Relaxed structures from a DFT study of atomic O adsorbed on Al/Co-terminated CoAl(110) precovered with 6.6 CO per nm²

They can include metastable forms and reference structures, such as a clean host or a free molecule. Learned potentials proposed many of the starting structures, and made any amorphous part.

A slab (Al32C6Co32O7), relaxed in rev-vdW-DF2 with the first 32 atoms held:
77
Lattice="9.8332 0 0 -3.2777 9.2708 0 0 0 22.5" pbc="T T F"
Al 0 0 6
Co 2.458 0 6
Al 4.917 0 6
Co 7.375 0 6
Co -0.819 2.318 6
Al 1.639 2.318 6
Co 4.097 2.318 6
Al 6.555 2.318 6
Al -1.639 4.635 6
Co 0.819 4.635 6
Al 3.278 4.635 6
Co 5.736 4.635 6
Co -2.458 6.953 6
Al 0 6.953 6
Co 2.458 6.953 6
Al 4.917 6.953 6
Co 0.819 1.159 8.007
Al 3.278 1.159 8.007
Co 5.736 1.159 8.007
Al 8.194 1.159 8.007
Al 0 3.477 8.007
Co 2.458 3.477 8.007
Al 4.917 3.477 8.007
Co 7.375 3.477 8.007
Co -0.819 5.794 8.007
Al 1.639 5.794 8.007
Co 4.097 5.794 8.007
Al 6.555 5.794 8.007
Al -1.639 8.112 8.007
Co 0.819 8.112 8.007
Al 3.278 8.112 8.007
Co 5.736 8.112 8.007
Co 2.43 0.02 9.996
Al 9.827 0 10.006
Co -0.82 2.318 10.025
Al 1.637 2.324 10.006
Co 4.099 2.31 10.025
Al 6.56 2.304 10.015
Al -1.624 4.636 10.015
Co 0.837 4.649 10.04
Al 3.294 4.638 10.001
Co 5.764 4.616 10.017
Co 2.467 6.947 9.989
Al 4.919 6.937 10.001
Co -2.45 6.954 10.025
Al 0.012 6.961 9.991
Co 4.09 9.25 10.04
Al 1.636 9.257 9.991
Co 4.173 5.741 11.934
Co 0.737 8.17 11.878
Al 8.191 1.138 12.028
Al 3.25 1.164 12.042
Al 0.019 3.486 12.028
Co 2.506 3.489 12.044
Al 4.951 3.453 12.033
Al 6.589 5.77 12.033
Al -1.653 8.137 12.042
Co 5.74 8.063 12.044
Co 5.705 1.097 12.069
Co 0.799 1.174 12.068
Co 7.402 3.457 12.082
Co -0.771 5.844 12.069
Al 1.646 5.798 12.114
Al 3.276 8.104 12.114
O 2.865 6.665 13.126
C 5.514 0.867 13.784
C 0.751 1.208 13.814
C 7.439 3.432 13.828
C 2.646 3.702 13.77
C -0.618 6.101 13.784
C 5.586 7.86 13.77
O 5.4 0.738 14.932
O 2.735 3.813 14.921
O -0.535 6.251 14.932
O 5.511 7.74 14.921
O 0.713 1.234 14.972
O 7.47 3.41 14.986

A slab (Al32C6Co32O7), relaxed in rev-vdW-DF2 with the first 32 atoms held:
77
Lattice="9.8332 0 0 -3.2777 9.2708 0 0 0 22.5" pbc="T T F"
Al 0 0 6
Co 2.458 0 6
Al 4.917 0 6
Co 7.375 0 6
Co -0.819 2.318 6
Al 1.639 2.318 6
Co 4.097 2.318 6
Al 6.555 2.318 6
Al -1.639 4.635 6
Co 0.819 4.635 6
Al 3.278 4.635 6
Co 5.736 4.635 6
Co -2.458 6.953 6
Al 0 6.953 6
Co 2.458 6.953 6
Al 4.917 6.953 6
Co 0.819 1.159 8.007
Al 3.278 1.159 8.007
Co 5.736 1.159 8.007
Al 8.194 1.159 8.007
Al 0 3.477 8.007
Co 2.458 3.477 8.007
Al 4.917 3.477 8.007
Co 7.375 3.477 8.007
Co -0.819 5.794 8.007
Al 1.639 5.794 8.007
Co 4.097 5.794 8.007
Al 6.555 5.794 8.007
Al -1.639 8.112 8.007
Co 0.819 8.112 8.007
Al 3.278 8.112 8.007
Co 5.736 8.112 8.007
Co 2.431 0.019 10.017
Al 9.818 0 10.015
Co -0.819 2.317 10.025
Al 1.634 2.332 10.015
Co 4.095 2.326 10.025
Al 6.557 2.311 10.006
Al -1.632 4.636 10.006
Al 3.281 4.65 9.991
Co 5.765 4.615 9.996
Co 0.826 4.657 10.04
Al 4.904 6.945 9.991
Al -0.003 6.969 10.001
Co 2.449 6.96 9.989
Co 7.367 6.952 10.025
Al 1.623 9.268 10.001
Co 4.079 9.257 10.04
Co 4.179 5.736 11.878
Co 0.744 8.165 11.934
Co 5.689 1.147 12.044
Al 8.176 1.149 12.028
Al 3.244 1.183 12.033
Al 0.003 3.497 12.028
Al 4.945 3.471 12.041
Co -0.824 5.843 12.044
Al 6.57 5.769 12.041
Al -1.673 8.136 12.033
Co 0.792 1.178 12.082
Co 2.489 3.539 12.069
Co 7.396 3.462 12.069
Al 1.64 5.802 12.115
Al 3.271 8.108 12.115
Co 5.688 8.062 12.069
O 2.051 7.241 13.126
C 5.546 0.935 13.77
C 0.758 1.203 13.828
C 7.448 3.425 13.814
C 2.681 3.767 13.784
C -0.672 6.048 13.77
C 5.536 7.805 13.784
O 5.456 0.825 14.921
O 2.796 3.895 14.932
O -0.598 6.17 14.921
O 5.454 7.655 14.932
O 0.728 1.224 14.986
O 7.487 3.398 14.972

A slab (Al32C6Co32O7), relaxed in rev-vdW-DF2 with the first 32 atoms held:
77
Lattice="9.8332 0 0 -3.2777 9.2708 0 0 0 22.5" pbc="T T F"
Al 0 0 6
Co 2.458 0 6
Al 4.917 0 6
Co 7.375 0 6
Co -0.819 2.318 6
Al 1.639 2.318 6
Co 4.097 2.318 6
Al 6.555 2.318 6
Al -1.639 4.635 6
Co 0.819 4.635 6
Al 3.278 4.635 6
Co 5.736 4.635 6
Co -2.458 6.953 6
Al 0 6.953 6
Co 2.458 6.953 6
Al 4.917 6.953 6
Co 0.819 1.159 8.007
Al 3.278 1.159 8.007
Co 5.736 1.159 8.007
Al 8.194 1.159 8.007
Al 0 3.477 8.007
Co 2.458 3.477 8.007
Al 4.917 3.477 8.007
Co 7.375 3.477 8.007
Co -0.819 5.794 8.007
Al 1.639 5.794 8.007
Co 4.097 5.794 8.007
Al 6.555 5.794 8.007
Al -1.639 8.112 8.007
Co 0.819 8.112 8.007
Al 3.278 8.112 8.007
Co 5.736 8.112 8.007
Al 4.923 0.003 10.02
Co 7.363 0.009 10.021
Al 1.637 2.31 10.005
Co 4.087 2.325 10.001
Al 6.555 2.311 10.02
Al -1.621 4.632 9.997
Co 0.847 4.616 10.008
Al 3.284 4.64 10.005
Co 5.747 4.637 10.019
Co -2.453 6.949 9.979
Al 0.009 6.937 9.997
Al 4.923 6.963 9.998
Co -0.817 9.26 10.019
Al 6.548 9.261 9.999
Co 9.004 2.297 10.055
Co 2.474 6.969 10.055
Co -0.787 5.772 11.918
Co 5.825 8.049 11.915
Co 0.817 1.107 12.039
Al 3.246 1.154 12.023
Co 5.615 1.244 12.031
Al 0.025 3.462 12.044
Al 4.911 3.508 12.023
Al 1.661 5.776 12.043
Co 4.145 5.814 12.038
Al 6.603 5.793 12.027
Al -1.622 8.067 12.027
Co 2.465 3.472 12.062
Co 7.415 3.498 12.076
Co 0.812 8.067 12.076
Al 8.151 1.152 12.177
Al 3.269 8.155 12.177
O 4.62 8.901 13.139
C 0.683 0.908 13.769
C 5.577 1.271 13.776
C 2.512 3.439 13.807
C 7.533 3.724 13.798
C 4.287 6.007 13.769
C 0.639 7.879 13.798
O 0.624 0.789 14.92
O 5.526 1.307 14.934
O 7.607 3.86 14.948
O 4.379 6.103 14.92
O 0.536 7.765 14.948
O 2.548 3.413 14.965

A slab (Al32C6Co32O7), relaxed in rev-vdW-DF2 with the first 32 atoms held:
77
Lattice="9.8332 0 0 -3.2777 9.2708 0 0 0 22.5" pbc="T T F"
Al 0 0 6
Co 2.458 0 6
Al 4.917 0 6
Co 7.375 0 6
Co -0.819 2.318 6
Al 1.639 2.318 6
Co 4.097 2.318 6
Al 6.555 2.318 6
Al -1.639 4.635 6
Co 0.819 4.635 6
Al 3.278 4.635 6
Co 5.736 4.635 6
Co -2.458 6.953 6
Al 0 6.953 6
Co 2.458 6.953 6
Al 4.917 6.953 6
Co 0.819 1.159 8.007
Al 3.278 1.159 8.007
Co 5.736 1.159 8.007
Al 8.194 1.159 8.007
Al 0 3.477 8.007
Co 2.458 3.477 8.007
Al 4.917 3.477 8.007
Co 7.375 3.477 8.007
Co -0.819 5.794 8.007
Al 1.639 5.794 8.007
Co 4.097 5.794 8.007
Al 6.555 5.794 8.007
Al -1.639 8.112 8.007
Co 0.819 8.112 8.007
Al 3.278 8.112 8.007
Co 5.736 8.112 8.007
Co 2.446 0.015 10.002
Al 4.92 0.004 9.994
Al 1.634 2.33 10.003
Co 4.079 2.333 9.995
Al 6.561 2.291 9.999
Co 9.016 2.305 10.029
Al -1.622 4.622 10.014
Al 3.286 4.649 10.002
Co 5.765 4.606 10.008
Co -2.443 6.94 10.02
Al 4.922 6.93 10.004
Al 0.015 6.968 10.022
Co 2.454 6.969 10.016
Co 4.109 9.223 10.028
Al 6.554 9.258 10.005
Co 0.835 4.661 10.051
Co 5.743 1.136 11.912
Co 4.203 5.714 11.926
Al 8.193 1.1 12.042
Co 0.807 1.161 12.048
Al 3.259 1.211 12.022
Al 4.944 3.436 12.031
Al 0.018 3.472 12.033
Co 2.492 3.506 12.048
Al 6.599 5.744 12.025
Al -1.647 8.122 12.025
Co 0.747 8.254 12.03
Co 7.385 3.402 12.085
Co -0.794 5.794 12.073
Co 5.759 8.038 12.05
Al 1.64 5.848 12.161
Al 3.259 8.104 12.181
O 2.996 6.572 13.13
C 0.905 8.507 13.745
C 0.809 1.145 13.793
C 7.279 3.167 13.808
C 2.57 3.72 13.781
C -0.798 5.835 13.818
C 5.652 7.801 13.778
O 2.615 3.835 14.933
O 5.612 7.654 14.927
O 0.968 8.662 14.894
O 0.809 1.136 14.952
O 7.229 3.026 14.958
O -0.808 5.852 14.976

A slab (Al32C6Co32O6), relaxed in rev-vdW-DF2 with the first 32 atoms held:
76
Lattice="9.8332 0 0 -3.2777 9.2708 0 0 0 22.5" pbc="T T F"
Al 0 0 6
Co 2.458 0 6
Al 4.917 0 6
Co 7.375 0 6
Co -0.819 2.318 6
Al 1.639 2.318 6
Co 4.097 2.318 6
Al 6.555 2.318 6
Al -1.639 4.635 6
Co 0.819 4.635 6
Al 3.278 4.635 6
Co 5.736 4.635 6
Co -2.458 6.953 6
Al 0 6.953 6
Co 2.458 6.953 6
Al 4.917 6.953 6
Co 0.819 1.159 8.007
Al 3.278 1.159 8.007
Co 5.736 1.159 8.007
Al 8.194 1.159 8.007
Al 0 3.477 8.007
Co 2.458 3.477 8.007
Al 4.917 3.477 8.007
Co 7.375 3.477 8.007
Co -0.819 5.794 8.007
Al 1.639 5.794 8.007
Co 4.097 5.794 8.007
Al 6.555 5.794 8.007
Al -1.639 8.112 8.007
Co 0.819 8.112 8.007
Al 3.278 8.112 8.007
Co 5.736 8.112 8.007
Co 2.43 0.02 10.009
Al 9.824 -0.001 10.015
Co -0.819 2.318 10.028
Al 1.636 2.327 10.015
Co 4.097 2.318 10.032
Al 6.558 2.309 10.014
Al -1.63 4.636 10.014
Co 0.826 4.646 10.028
Al 3.29 4.641 9.995
Co 5.764 4.616 10.008
Al 4.915 6.939 9.995
Co -2.459 6.953 10.032
Al 0 6.967 9.996
Co 2.458 6.954 9.975
Al 1.625 9.266 9.996
Co 4.089 9.261 10.028
Co 4.108 5.787 11.917
Co 0.806 8.122 11.917
Al 8.183 1.141 12.03
Al 3.258 1.16 12.042
Al 0.013 3.493 12.03
Al 4.936 3.478 12.04
Al 1.659 5.829 12.033
Al 6.561 5.775 12.04
Al -1.647 8.13 12.042
Al 3.252 8.081 12.033
Co 5.703 1.116 12.073
Co 0.802 1.171 12.085
Co 2.493 3.525 12.073
Co 7.392 3.464 12.083
Co -0.79 5.84 12.073
Co 5.702 8.063 12.073
C 5.553 0.896 13.792
C 0.762 1.2 13.829
C 7.432 3.436 13.828
C 2.657 3.78 13.786
C -0.632 6.055 13.792
C 5.516 7.824 13.786
O 5.47 0.772 14.943
O 2.751 3.93 14.934
O -0.543 6.174 14.943
O 5.406 7.685 14.934
O 0.73 1.222 14.988
O 7.463 3.414 14.986
